Simulation summary

Within PET-OMAD-S (machine-learned potential), scandium niobate (P$\bar{4}$m2) (at a pressure of 20 GPa) is found to have a volume of 9.5 A^3/atom. ordered Sc$_{0.125}$In$_{0.875}$N (C2/m) (ε_[001] = -2%, uniaxial) was studied in GFN1-xTB (tight binding), where its volume equals 11.2 A^3/atom. Pb$_{2}$AgAu (Fm$\bar{3}$m) was studied in DFT (PBE), where its volume equals 24.5 A^3/atom. Within DFT (PBEsol), ordered CdSe$_{0.75}$Te$_{0.25}$ (P3m1) (ε_[0001] = +1.5%, uniaxial) is found to have a volume of 29.7 A^3/atom. Co$_{3}$Ru$_{3}$WTa (P4mm) (biaxially strained by +1.5% in the (001) plane) was studied in revTPSS, where its volume equals 13.0 A^3/atom. Within DFT (LDA), In3GaTe4 (I422) (-3% biaxial strain in the (110) plane) is found to have a volume of 28.0 A^3/atom. Within DFT (PBEsol), Ni$_{4}$CoSi$_{10}$ (R$\bar{3}$m) (ε_[0001] = +1%, uniaxial) is found to have a volume of 12.9 A^3/atom. ZrCu (Pm$\bar{3}$m) (biaxially strained by -1% in the (111) plane) was studied in DFT (PBEsol), where its volume equals 16.6 A^3/atom.